Simulation summary

Calculations on beryllium sulfide in P-3m1, #164 (biaxial ε∥ = -1%, (0001) plane) with PBEsol+D3(BJ) yield a lowest zone-centre optic mode frequency (negative when imaginary) of 167.7 cm-1. With PBEsol, we obtain for pyrite-type tin dioxide (+1% uniaxial deformation along [111], cell otherwise fixed) a lowest zone-centre optic mode frequency (negative when imaginary) of 95.57 cm-1. Calculations on KCa2InCl6 in R3, #146 with PBEsol yield a lowest zone-centre optic mode frequency (negative when imaginary) of 51.80 cm-1, a one-third of the trace of the high-frequency dielectric tensor of 3.121, an isotropically averaged refractive index n(λ → ∞) of 1.766 and a refractive index difference ne − no of -0.024. With r2SCAN, we obtain for NbRh2Hg in I4/mmm, #139 (biaxial ε∥ = +1%, (001) plane) a lowest zone-centre optic mode frequency (negative when imaginary) of 94.75 cm-1. Calculations on In4Al2P3Sb3 in P3m1, #156 (-0.8% uniaxial deformation along [11-20]) with PBEsol yield a lowest zone-centre optic mode frequency (negative when imaginary) of 25.79 cm-1. With PET-OMat-S (machine-learned potential), we obtain for V2Pd in Fmmm, #69 a lowest zone-centre optic mode frequency (negative when imaginary) of 57.39 cm-1. Calculations on Sc2HfGaC in P4/mmm, #123 with PET-OMAD-S (machine-learned potential) yield a lowest zone-centre optic mode frequency (negative when imaginary) of 114.8 cm-1. With MACE-MPA-0 (machine-learned potential), we obtain for HfMo2Si2C5 in P3m1, #156 a lowest zone-centre optic mode frequency (negative when imaginary) of -51.60 cm-1. Calculations on Y6C3Se2S in C2/m, #12 (biaxial ε∥ = +0.5%, (001) plane) with PBEsol yield a lowest zone-centre optic mode frequency (negative when imaginary) of 123.1 cm-1. With r²SCAN+D3(BJ), we obtain for Bi2Sb2SSeTe4 in Cm, #8 (+2% uniaxial deformation along [001]) a lowest zone-centre optic mode frequency (negative when imaginary) of 36.21 cm-1. Calculations on ZrTi4C5 in I4/m with PET-OMAD-S (machine-learned potential) yield a lowest zone-centre optic mode frequency (negative when imaginary) of 243.7 cm-1. Calculations on Ca2IrH5 in I4mm, #107 with HSE06 yield a lowest zone-centre optic mode frequency (negative when imaginary) of 150.9 cm-1. Calculations on Pb2CdSeTe2 in Imm2, #44 with PET-OMat-S (machine-learned potential) yield a lowest zone-centre optic mode frequency (negative when imaginary) of -28.64 cm-1. With HSE06, we obtain for ZrVO4 in Pc, #7 a lowest zone-centre optic mode frequency (negative when imaginary) of 138.7 cm-1. With rVV10, we obtain for Be4Te3O in P-43m, #215 a lowest zone-centre optic mode frequency (negative when imaginary) of 102.5 cm-1. With PET-MAD-S 1.6 (machine-learned potential), we obtain for Zr2Ti3VO2 in Imm2, #44 a lowest zone-centre optic mode frequency (negative when imaginary) of 110.1 cm-1.